{"compound": "GaVO4 (gallium orthovanadate)", "space_group": "I-4", "method": "PBE", "calculated direct gap E_g^dir [eV]": 3.60}
{"compound": "elpasolite K2LiAlF6", "method": "PBEsol", "thermal pressure coefficient at 300 K (PBEsol) [MPa/K]": 5.45}